Simulation summary

At the r²SCAN level, Ti5C4O [C2/m] shows a d_NN(Ti–C) of 2.09 Å and a d_NN(Ti–O) of 2.20 Å. According to r²SCAN, Pd2SrGeSi [P4/nmm] has a d_NN(Pd–Si) of 2.47 Å, a d_NN(Pd–Ge) of 2.58 Å and a d_NN(Sr–Pd) of 3.28 Å. According to r²SCAN+rVV10, Sr2BaPo3 [P-3m1] has a d_NN(Sr–Po) of 3.42 Å and a d_NN(Ba–Po) of 3.54 Å. According to r²SCAN+rVV10, HgSe2·2NH3 [P-1] has a d_NN(N–H) of 1.02 Å, a Se–Se nearest-neighbor distance of 2.38 Å and a d_NN(Hg–Se) of 2.50 Å. According to r²SCAN, Mn7Sc3B2 [R-3m] has a d_NN(Mn–B) of 2.10 Å, a Mn–Mn nearest-neighbor distance of 2.55 Å, a d_NN(Sc–B) of 2.99 Å and a d_NN(Sc–Mn) of 2.99 Å. According to r²SCAN+rVV10, FeMoTe2 [P3m1] has a d_NN(Fe–Mo) of 2.41 Å and a d_NN(Fe–Te) of 2.50 Å. At the r²SCAN+rVV10 level, U2Fr2S5 [Cmce] shows a d_NN(U–S) of 2.70 Å and a d_NN(Fr–S) of 3.50 Å. At the r²SCAN level, Sn2Rh4YLa [P-6m2] shows a d_NN(Rh–Sn) of 2.67 Å, a d_NN(Y–Rh) of 2.97 Å and a d_NN(La–Rh) of 3.08 Å. According to r²SCAN, Ni2La5Ge [I4/mcm] has a Ni–Ni nearest-neighbor distance of 2.77 Å, a d_NN(La–Ni) of 2.96 Å and a d_NN(La–Ge) of 3.32 Å. At the r²SCAN level, ZnRhV [P4/nmm] shows a d_NN(V–Rh) of 2.55 Å and a Zn–Zn nearest-neighbor distance of 2.60 Å. At the r²SCAN level, CoTiB [P-62m] shows a d_NN(Co–B) of 2.10 Å and a d_NN(Ti–B) of 2.34 Å. At the r²SCAN+rVV10 level, Pb2AcPaS6 [R3] shows a d_NN(Pa–S) of 2.64 Å, a d_NN(Pb–S) of 2.89 Å and a d_NN(Ac–S) of 2.92 Å. At the r²SCAN level, Pt12Pd3Mo [P4/mmm] shows a d_NN(Mo–Pt) of 2.74 Å, a Pt–Pt nearest-neighbor distance of 2.74 Å and a d_NN(Pd–Pt) of 2.78 Å. According to r²SCAN+rVV10, BiInY2 [Cmcm] has an In–In nearest-neighbor distance of 2.94 Å and a d_NN(Y–Bi) of 3.05 Å. According to r²SCAN, ZrNiSn [P63mc] has a d_NN(Ni–Sn) of 2.61 Å and a d_NN(Zr–Ni) of 2.67 Å. At the r²SCAN level, Nb8LiO10 [I4_1/amd] shows a d_NN(Li–O) of 1.95 Å and a d_NN(Nb–O) of 2.05 Å.